Compound; Symmetry; System; Theory; Remark; Result
cubic Si; Fd-3m; substitutional Ge on the Si site at a perfect screw dislocation, Burgers vector 1/2⟨110⟩, line along ⟨110⟩, core structure: glide set, reconstructed with a double period, one defect per 15.4 Å of line; dielectric-dependent r²SCAN hybrid on r²SCAN geometries; the same calculation in r2SCAN missed its lab check; Eb to the dislocation (q = 0, Eb > 0 attractive) 0.06 eV
amorphous Ga-Zn oxide (Ga:Zn = 1:2); -; "Ga atom (with a share of the trapped electrons; neighbours O at 1.91, 1.93 and 2.00 Å; nearest metal Zn at 2.47 Å; 1.42 Å from the defect) at an O vacancy (charge 0; the missing O was bonded to 1 Ga and 3 Zn; nearest metals Ga at 1.4 Å, Zn at 2.0 Å, Zn at 2.4 Å, Zn at 2.5 Å and Ga at 3.4 Å)"; LAK on r²SCAN geometries; "such values missed their lab check; a learned potential made the glass; includes a lasting rearrangement of the glass"; "⁷¹Ga quadrupolar coupling constant C_Q -28.3 MHz; quadrupolar asymmetry parameter ηQ 0.64"
chlorinated α-Al2O3(0001) with terminal Cl at 5.1 nm⁻² and bridging OH at 5.1 nm⁻²; -; reaction O-H* + Hf(NEtMe)4 → O-Hf(NEtMe)3* + HNEtMe (first ligand exchange), 1.37 nm² slab cell; ωB97M-V//r²SCAN+rVV10; "not checked against measurements; other bonds change too"; "reaction energy after desorption of the gaseous product, relative to the separated reactants 0.16 eV; reaction energy ΔE, separated reactants → adsorbed products (before desorption) -0.65 eV; energy cost of desorbing the gaseous product from the surface 0.82 eV"
In-Ga-Zn oxide (amorphous, 1:2:1 metal atomic ratio); -; O atom (bonded to 1 In and 2 Ga at 1.85 to 2.20 Å), sample 6, generated by quenching, no defect introduced; LAK on r²SCAN geometries; "such values missed their lab check; a learned potential made the glass"; electric quadrupole coupling constant C_Q of the O-17 nucleus 2.50 MHz
cubic InAl3P4; P-43m; Li_Al, ordered alloy, elemental reference states for all atomic chemical potentials; r²SCAN with HSE06 band edges; not checked against measurements; "defect formation energy E^f for a mid-gap Fermi level 1.93 eV; preferred defect charge q with the electron chemical potential at mid-gap -2 e"
rhombohedral Bi2Se3; R-3m; interstitial Ti; r²SCAN+rVV10; -; "shortest Ti–Se bond length, q = +4 2.58 Å; shortest Ti–Se bond length, q = +3 2.63 Å; shortest Ti–Se bond length, q = +2 2.68 Å"
amorphous In-Ga-Zn oxide (In:Ga:Zn = 10:1:1); -; "In atom (bonded to 6 O; 3.37 Å from the defect) at an O vacancy holding two H (charge 0; as two H on metals; the missing O was bonded to 3 In and 1 Ga; nearest metals Ga at 1.8 Å, In at 2.3 Å, In at 2.4 Å, In at 2.5 Å and In at 3.6 Å)"; HSE06 on r²SCAN geometries; "such values missed their lab check, which had only other elements; a learned potential made the glass; includes a lasting rearrangement of the glass"; ¹¹⁵In NMR quadrupolar coupling parameter C_Q -451 MHz
amorphous In-Ga-Zn oxide (In:Ga:Zn = 4:1:1); -; "O atom (bonded to 2 In and 1 Ga; 3.69 Å from the defect) at an O vacancy (charge +2; the missing O was bonded to 2 In and 1 Ga; nearest metals In at 2.0 Å, Ga at 2.1 Å, In at 2.7 Å, Zn at 3.1 Å and Ga at 3.1 Å)"; HSE06 on r²SCAN geometries; "such values missed their lab check; a learned potential made the glass"; electric quadrupole coupling constant C_Q of the O-17 nucleus 4.98 MHz
beta-Ga2O3; C2/m; nearest-neighbor N_O–Vac_Ga pair, Ga site: 4-fold O coordination, mean distance 1.84 Å, O site: 3-fold Ga coordination, mean distance 1.87 Å, net moment 1 μB (q = +1) and 2 μB (q = 0), metastable geometry for q = +1; r2SCAN meta-GGA; "it has rearranged away from the named sites; the same atoms are lower as another defect; one charge is never the lowest (negative U)"; "ΔQ (+1/0) 5.45 amu^½ Å; maximum displacement of any atom between the q = +1 and q = 0 geometries 0.75 Å"
Al2O3-on-Al0.25Ga0.75N heterostructure with (0001) substrate orientation; -; "O atom (bonded to 3 Al at 1.74 to 1.90 Å; 2.2 Å from the defect's centre; 3.0 Å into the amorphous Al2O3 from the interface at the Ga face (0001) of Al0.25Ga0.75N) at an O vacancy (charge 0; 3.6 Å into the amorphous Al2O3 from the interface at the Ga face (0001) of Al0.25Ga0.75N) in a stack"; HSE06 hybrid DFT; "one small model of the interface; the glass has partly ordered"; q_O (IAO, ground state) -0.91 e
amorphous WO3; -; reaction W-O + HBr → W-Br + H-O of one molecule with one W-O bond, at one 1.76 Å bond picked for a low product, with the attacked W bonded to 5 O, and the leaving O to 2 W at an angle of 126° to the bond, in the product; r²SCAN+rVV10; "a learned potential made the glass; its cells are open ones, with large voids; the molecule splits at another bond first"; "distance of the departing oxygen atom from the attacked tungsten atom 2.28 Å; W–Br_mol distance at the attacked W 2.49 Å; distance between the Br of the molecule and the transferred H 2.76 Å; distance between the leaving O and the transferred H 0.97 Å"
ZrO2:Y,V (6.25 and 6.25 cat%, respectively) in the monoclinic P21/c phase; -; zero pressure, one Zr28Y2V2O64 SQS; r²SCAN+rVV10; -; "average Born effective charge of Y 4.02 e; average Born effective charge of Zr 5.34 e; average Born effective charge of V 5.54 e; average Born effective charge of O -2.63 e"
amorphous Ga-Zn oxide (Ga:Zn = 5:1); -; "Zn atom (bonded to 4 O; 3.80 Å from the defect) at an O vacancy holding one H (charge +1; as H on metal; the missing O was bonded to 3 Ga; nearest metals Ga at 1.7 Å, Ga at 2.3 Å, Ga at 2.5 Å, Ga at 2.9 Å and Ga at 3.3 Å)"; LAK on r²SCAN geometries; "such values missed their lab check; a learned potential made the glass; the sign means little, as η is near 1"; ⁶⁷Zn quadrupole coupling C_Q (eQV_zz/h) 15.6 MHz
gas-phase dissociative ionization e⁻ + Co(CO)(NO)(py) → Co(NO)(py)⁺ (rearranged) + CO + 2 e⁻; -; py: pyridine; ωB97M-V//ωB97X-D3(BJ); "not checked against measurements; spin-contaminated; a ground state's spin is unsure"; thermodynamic threshold energy at 0 K 6.92 eV
1H-MoS2 monolayer (free-standing) with two nearest-possible S vacancies on opposite faces, plus one Br atom; -; at its landing spot on the sheet; r²SCAN+rVV10; -; "largest counter-aligned local moment, magnitude within its PAW sphere 0.15 μ_B; maximum local moment magnitude, PAW-sphere integrated 0.52 μ_B"
shorted thin-film capacitor of wurtzite-structured AlN(0001) with Ti-terminated TiN(111) as top and bottom electrodes; -; 8 cation planes thick, rock-salt TiN strained to fit the film, abrupt single-domain model, with 1/3 N removed for each outermost cation at its top interface, polarized away from the top interface; PBEsol on r²SCAN+rVV10 geometries; the same calculation in HSE06 missed its lab check; "electron SBH at the interface on the tail side of the polarization vector 0.87 eV; electron SBH at the interface on the head side of the polarization vector 2.08 eV; depth of the valence-band maximum below the electrode Fermi level (P away from the interface) 3.39 eV; depth of the valence-band maximum below the electrode Fermi level (P toward the interface) 2.18 eV"